| Compound | Space group | Functional | Remark | ΔE_mix vs. P-31m Ca6Pt2Au and P-31m Ca6Cu2Au [meV atom⁻¹] |
|---|---|---|---|---|
| Ca6CuPtAu | P312 | LDA | doubtful: it includes the strain energy of another functional's geometry | -6.415 |